Calculated properties

formula	space group	case	theory	remark	result
Hf$_2$Te$_2$Se$_5$S$_3$	No. 1	-	r2SCAN+D3(BJ)	-	harmonic average of the effective mass of holes over crystal directions 0.217 m_e; frequency of the highest optical mode at Γ in the computed cell 298.8 1/cm; alloy formation enthalpy from the C2/m parent compounds HfTeSe$_4$ and HfTeS$_4$ -3.384 meV per atom
CrVMoNbC$_2$	No. 99	-	DFT (r2SCAN)	-	density of states within about 0.2 eV of the Fermi energy 0.500 states/eV per atom
PdHf	No. 129	-	DFT (LDA)	-	density of states within about 0.2 eV of the Fermi energy 0.872 states/eV per atom
Sr4As2ClBr	P2/m	-	DFT (r2SCAN)	-	harmonic average of the effective mass of holes over crystal directions 0.723 m_e
TlKRb$_2$Br$_4$	No. 10	-	DFT-PBEsol	-	volume 37.6 A^3/atom
B$_2$BrI$_5$	No. 6	4 GPa	optB88-vdW	without LO-TO splitting	maximum zone-center phonon frequency (no LO-TO splitting) 731 1/cm
Mo$_4$CoNb$_3$	No. 123	-	DFT (r2SCAN)	-	volume 16.0 A^3/atom
Ga$_2$Ti$_6$BC	No. 225	-	DFT (r2SCAN)	-	mass density 5.078 g/cc; average nearest-neighbor distance ⟨d$_{NN}$⟩ 2.256 Å; a 8.377 Å; average distance from C to its 6 nearest neighbors 2.074 Å; average distance from B to its 6 nearest neighbors 2.114 Å
Ni4Sn5Ge3	P-43m	+1.6% uniaxial strain along [001]	HISS	doubtful	density of states within about 0.4 eV of the Fermi energy 0.246 states/eV per atom
CsRbGeF4Br2	I-4m2	-	DFT-PBEsol	-	incompressibility 14 GPa
Sn$_3$Cu$_2$	No. 164	-	PET-OMAD-S (machine-learned potential)	-	volume 20.7 A^3/atom
Bi$_2$TiZr$_3$Sb$_2$	No. 156	-	hybrid DFT (HSE06)	-	density of states within about 0.2 eV of the Fermi energy 0.320 states/eV per atom; Hill shear modulus 47.49 GPa; Young's modulus (Voigt–Reuss–Hill average) 122.4 GPa; second-order elastic constant C$_{11}$ 132.0 GPa; second-order elastic constant C$_{12}$ 72.43 GPa; second-order elastic constant C$_{13}$ 79.62 GPa
CuAgSr$_2$S$_4$	No. 12	-	DFT-PBEsol	doubtful: the gap is so narrow that the bands may be crossed or inverted	calculated band gap E$_g$ 0.05 eV
Al$_3$Rh	No. 194	-	DFT-PBEsol	-	density of states within about 0.2 eV of the Fermi energy 0.211 states/eV per atom; Hill shear modulus 56.21 GPa; Young's modulus (Voigt–Reuss–Hill average) 149.2 GPa; second-order elastic constant C$_{11}$ 234.4 GPa; second-order elastic constant C$_{12}$ 163.2 GPa; second-order elastic constant C$_{13}$ 48.14 GPa
GaZr$_3$C	No. 221	-	DFT (LDA)	-	density of states within about 0.2 eV of the Fermi energy 0.454 states/eV per atom
BeCdGe$_2$Bi$_4$	No. 82	-	DFT (r2SCAN)	-	formation energy 0.20 eV per atom